Calculated properties

| Compound | Space group | Case | Functional | Remark | Result |
|---|---|---|---|---|---|
| amorphous In-Ga-Zn oxide (In:Ga:Zn = 1:1:2) | - | In atom (bonded to 5 O at 2.10 to 2.16 Å), defect-free, quenched sample 7 | HSE06 on r²SCAN geometries | such values missed their lab check, which had only other elements; a learned potential made the glass | quadrupole coupling constant C_Q of ¹¹⁵In 208 MHz |
| gaseous Pt(cod) | - | name: (1,5-cyclooctadiene)platinum | binary-encounter-Bethe (BEB) theory on G0W0 levels//ωB97X-D3(BJ) | not checked against measurements | peak electron-impact total ionization cross section (TICS) 31.3 Å²; electron energy at the peak of the ionisation cross section 69 eV |
| 3C-gallium(III) phosphide | - | Ga interstitial (Ga(i)), net spin 1 μB at charge 0 and 0 μB at charge -1 | HISS | one charge is never the lowest (negative U); this method missed its lab check | (0/1-) thermodynamic transition level above the valence band edge 1.92 eV; (0/1-) thermodynamic transition level below the conduction band edge 0.62 eV |
| (100)-oriented β-ZrF4 surface | - | ligand transfer F* + CH3COOH → CH3COO* + HF, which hands CH3COO to a top Zr atom (originally bonded to 6 F), 1.54 nm² cell | RPBE//r²SCAN+rVV10 | not checked against measurements | adsorption energy of the reactant in the initial state, negative when bound -0.53 eV; reaction energy before product desorption, relative to the separated reactants 0.89 eV; energy change of reaction at infinite separation of reactants and products, using the lowest-energy form of the surface found 0.21 eV |
| w-aluminium nitride | - | Hf-Mg pair (Hf(Al)–Mg(Al)), in its lowest form at each charge | HSE | not checked against measurements | trace of the relaxation volume tensor for q = -1, EF at the VBM 14.2 Å^3; relaxation volume in charge state -1 with the Fermi level at the conduction band minimum 7.2 Å^3; strain derivative of the defect formation energy, dE_f/dε, for biaxial tension in the (001) plane, q = -1, EF at the VBM -435 meV/%; minimum ∂E_form/∂ε over orientations, uniaxial tension along [100] with lateral relaxation, charge state -1, Fermi level at Ev -156 meV/%; max ∂E_form/∂ε for [100] uniaxial stress, tension positive, maximum taken over orientations, charge state q = -1, εF = VBM -152 meV/% |
| theta-aluminium oxide | - | Mg-Si pair (Mg(Al)–Si(Al)), charge +1, spin 1/2, on the Al site with 4 O at a mean 1.77 Å and the Al site with 6 O at a mean 1.93 Å, about C1 symmetry, nucleus: Si with 4 O at 1.62 to 1.67 Å, part of the defect, 4.38 Å from the atom with the most spin | HSE | HSE06, which gave the structure, may spread the hole too far | local spin population from Voronoi analysis 0.000 electrons |
| the reaction Co(tmeda)Cl2* → Co(tmeda)Cl* + Cl* on Si-terminated CoSi2(111) precovered with 2.7 N(CH3)2 per nm² | - | 1.49 nm² cell, tmeda: tetramethylethylenediamine | harmonic transition-state theory on r²SCAN+rVV10//rev-vdW-DF2 | the same calculation in rev-vdW-DF2 missed its lab check on clean surfaces' barriers; a bond is so stretched that an adsorbate may be little more than its pieces; includes a transfer of charge that depends on the cell, and is probably overstated; only an estimate, as no saddle converged; may be too fast, as any rise to the separated fragments isn't counted | log₁₀ of the forward rate constant kf (s⁻¹) at 200 °C 9.0; log₁₀ of the forward rate constant kf (s⁻¹) at 300 °C 9.5; log₁₀ of the forward rate constant kf (s⁻¹) at 400 °C 9.8 |
| a 4-atom Mg cluster on bare C54-TiSi2(001) | - | lowest heaped or upright form | r²SCAN+rVV10 | the thin slab distorts; the surface is metastable, as it has a lower form | shortest Mg-Mg bond length in the cluster 2.92 angstrom; shortest distance to a surface Si atom 2.57 angstrom; Σq_Bader over the cluster atoms 2.64 e; ms of the cluster (Hirshfeld, net) 0.0 Bohr magnetons; cluster–substrate binding energy excluding the relaxation of the detached cluster (positive = bound) 3.91 eV |
| amorphous In-Ga oxide (In:Ga = 1:5) | - | O atom (neighbours Ga at 1.98 Å (which has 6 O), In at 2.11 Å (5 O), In at 2.12 Å (5 O)), defect-free, quenched sample 7, 1 eV broadening, energy scale calibrated to ZnO's measured peak | r²SCAN with a full core hole | such values missed their lab check; a learned potential made the glass | O K-edge absorption onset at a cross section of 0.25 Mb 531.44 eV; O K-edge XAS centroid (528–548 eV) 538.40 eV; position of the 1st of 4 absorption peaks at the O K edge 532.6 eV; O K-edge NEXAFS peak energy (2nd peak out of 4) 536.0 eV; E_peak (O K-edge absorption, peak 3 of 4) 540.7 eV; O K-edge XANES peak energy (peak 4 of 4) 543.9 eV |
| zinc-blende SiGe | F-43m | interstitial F next to interstitial O, an ordered alloy, charge +1, Cs symmetry, local vibrational mode: the highest of 5, mainly a stretch of Si-O | PBEsol at r²SCAN's lattice | - | harmonic mode frequency ω (64-site supercell, Brillouin zone sampled at one point) 918 1/cm |
| the aqueous oxidation of the Si-Ge bond of Si(OH)2F-GeH3 (a cluster model of SiGe) by H2O2 | - | 3 further explicit waters, etchant at 1 mol/L, multistep oxidation | PBE0-D3(BJ)/SMD//B3LYP-D4 | this method missed its lab check; ωB97M-V's barriers for Ge and SiGe are far above those from measured etch rates | overall free-energy barrier ΔG‡ (25 °C, largest climb from the reactants or any earlier minimum) 68.8 kJ mol⁻¹; log10 of the Eyring rate constant per bond (s⁻¹) at 25 °C and 1 M etchant 0.7 |
| gaseous SeMeCl | - | name: chloro(methyl)selenium | binary-encounter-Bethe (BEB) theory on G0W0 levels//ωB97X-D3(BJ) | not checked against measurements | electron energy at the peak of the ionisation cross section 64 eV |
| inward diffusion of H at the Si-terminated PtSi(011) surface | - | axes b < a < c, the most weakly bound atom of an adsorbed layer of 10.1 H atoms/nm² (8 per cell), with the others left on the surface, from its most stable site up to 2.37 Å deep to that 2.37 to 4.73 Å deep, no tunneling | BEEF-vdW + harmonic transition-state theory on rescaled rev-vdW-DF2 geometries and vibrations | not checked against measurements | log10 of the rate coefficient in 1/s at 200 °C 8.3; log10 of the rate coefficient in 1/s at 300 °C 9.1; log10 of the rate coefficient in 1/s at 400 °C 9.7 |
| α-gallium(III) nitride | - | Al-Ca pair (Al(Ga)–Ca(Ga)), charge +1, spin 1, about C1 symmetry, nucleus: Ga with 4 N at 1.92 to 1.96 Å, 4.05 Å from the atom with the most spin | DD-PBE0 on HSE06 geometries | - | ⁶⁹Ga nuclear quadrupole coupling eQV_zz/h 19.6 MHz; local spin population from Voronoi analysis -0.007 electrons |
| gas-phase reaction GeH2F2 + HF → GeHF3 + H2 | - | - | transition-state theory with Eckart tunneling on PW6B95-D3(BJ)//ωB97X-D3(BJ) | the same calculation in ωB97M-V missed its lab check on rates | log10 of the high-pressure-limit rate constant (cm³ molecule⁻¹ s⁻¹) at 100 °C -31.4; log10 of the high-pressure-limit rate constant (cm³ molecule⁻¹ s⁻¹) at 200 °C -27.5; log10 of the high-pressure-limit rate constant (cm³ molecule⁻¹ s⁻¹) at 300 °C -24.8; log10 of the high-pressure-limit rate constant (cm³ molecule⁻¹ s⁻¹) at 400 °C -22.9 |
| amorphous In-Zn oxide (In:Zn = 1:3) | - | O atom (bonded to 1 In and 3 Zn at 1.98 to 2.06 Å), defect-free, quenched sample 7 | r²SCAN | such values missed their lab check; a learned potential made the glass; the sign means little, as η is near 1 | ¹⁷O quadrupolar coupling constant C_Q 1.32 MHz; EFG asymmetry parameter η 0.96 |